* tetrataenite (NiFe): revPBE (remark: doubtful: it includes the strain energy of another functional's geometry) ΔEf -0.07 eV/atom
* ordered Al0.75Ga0.25N (space group Cm): r²SCAN conduction-band effective mass 0.28 m_e
* AlBSb2 (space group R3m), Ge substituting for B, 1 in 7: PBEsol DOS near EF (about ±0.4 eV) 0.141 states/eV per atom
* MgZnSi2O6 (space group R3), V_Mg^× defect, 40-atom cell, chemical potentials of the pure elements: MACE-MPA-0+D3(BJ) (machine-learned potential) defect formation energy 7.25 eV
* Ni3Cd2Sn2(001) surface (space group C2/m), t_film = 9.8 Å: PBEsol electron work function 4.36 eV
* B6P5As (space group Cm): PBEsol computed largest energy gap near the Fermi level 1.039 eV, computed E_LUMO − E_HOMO 1.039 eV
* B2 CoFe(110) surface, t_film = 9.9 Å: PBE (remark: doubtful: it includes the strain energy of another functional's geometry) surface energy 2.58 J/m^2
* TiMoN2 (space group P3m1), V_Mo^× defect (site 2 of 2), periodic cell with 32 atoms: r²SCAN average outward displacement of the defect's nearest neighbors 0.041 Å, largest host-atom relaxation distance 0.152 Å
* cobalt (Co) (space group Fd-3m), (111) facet, t_film = 13.2 Å: r2SCAN+rVV10 electron work function 5.07 eV; vs experiment: Co (P63/mmc): work function = 5 eV (approximate mid-value of reported values)
* La2OS2 (space group P21/c): HSE06 computed band gap Eg 3.31 eV
* Li2MgPb(0001) surface (space group P63/mmc), t_film = 13.0 Å: PBE (remark: doubtful: it includes the strain energy of another functional's geometry) surface energy 0.31 J/m^2
* Fe2Co3Ni3 (space group P-4m2): PBEsol ΔEf -0.04 eV/atom
* TiMo3Fe8 (space group P3m1): PBE DOS near EF (about ±0.4 eV) 1.396 states/eV per atom
* YSc3InN5(110) surface (space group I4mm), t_film = 9.2 Å: PBEsol average nearest-neighbour interatomic distance 2.203 Å, extent of the slab's atomic coordinates along the surface normal 7.150 Å, minimum nearest-neighbour distance 2.110 Å
* CaTiO2Te(11-20) surface (space group P3m1), t_film = 3.7 Å: r²SCAN ionization potential (IP) 4.95 eV
* MgGeN2 (space group P3m1), neutral O interstitial, under +1.6% of biaxial strain in the (0001) plane (on the ordered crystal's own axes), 36-atom cell, from the pure elements: LDA (remark: doubtful: it includes the strain energy of another functional's geometry) defect formation energy -0.83 eV
* Mg2CdZn2O5 (space group Cm): HSE06@PBE computed largest energy gap near the Fermi level 2.172 eV, computed E_LUMO − E_HOMO 2.172 eV
* AgCuAu2Sn2 (space group Immm): PBE ΔEf -0.08 eV/atom
* Mg2MnB6 (space group C2/m): PET-OMat-S (machine-learned potential) (remark: without LO-TO splitting) top zone-centre optical mode 884 cm-1
* tetragonal tungsten trioxide (space group P4/ncc), V_O^× defect (next to 1 W), periodic cell with 32 atoms: r2SCAN+rVV10 computed largest energy gap near the Fermi level 1.953 eV, computed E_LUMO − E_HOMO 0.000 eV; vs experiment: undoped WO3 (P21/c): band gap = 2.7 eV
* MgCdZn2O4 (space group P3m1): PBEsol lattice constant a 3.311 Å, lattice constant c 10.81 Å, density 5.364 g cm⁻³, average nearest-neighbour interatomic distance 1.989 Å, minimum nearest-neighbour distance 1.948 Å
* Hf2CH (space group R-3m), (10-10) surface, 5.7 Å film: LDA DOS near EF (about ±0.2 eV) 0.561 states/eV per atom
* Ba2SrPbTi4O12 (space group Cm): PBE volume 13.1 Å^3/atom
* TaW2N3 (space group P-6m2): PET-OMAD-S (machine-learned potential) c44 100.3 GPa, VRH Poisson's ratio 0.325
* InGaSeTe (space group Cm): LDA ΔEf -0.39 eV/atom
* ordered Hf0.5Ti0.5O2 (space group C2/m): revTPSS computed largest energy gap near the Fermi level 3.348 eV, computed E_LUMO − E_HOMO 3.348 eV; vs experiment: Hf0.5Ti0.5O2 (orthorhombic, Pbcn): optical gap = 3.42 eV (film, as deposited, indirect allowed transition, XPS Hf:Ti 0.48:0.52, optical absorption)
* α-tin(001) surface, H-passivated thin film, t = 8.2 Å: LDA CBM depth below vacuum 4.10 eV
* beta-gallium(III) selenide(010) surface (space group Cc), t_film = 17.5 Å: optB86b-vdW CBM depth below vacuum 4.23 eV
* Sr3Li (space group Fm-3m): PBEsol density 2.459 g cm⁻³, average nearest-neighbour interatomic distance 3.897 Å, lattice constant a 8.999 Å, average nearest-neighbor distance around Sr (CN = 8) 3.897 Å, average nearest-neighbor distance around Li (CN = 8) 3.897 Å
* In3Ga3AlBN8 (space group Cm): PBE density 5.870 g cm⁻³, average nearest-neighbour interatomic distance 1.893 Å, lattice constant a 22.07 Å, cell length b 3.293 Å, lattice constant c 5.647 Å, angle between the a and c axes of the conventional cell 104.1 degrees
* ordered Sn0.1Ge0.1Si0.8 (space group P1): PET-OMAD-S (machine-learned potential) ΔEf 0.04 eV/atom
* Bi2GaAlO6 (space group R3), Ti substituting for Bi (site 1 of 2), 1 in 8: optB88-vdW (remark: doubtful: it includes the strain energy of another functional's geometry) energy of substitution -3.10 eV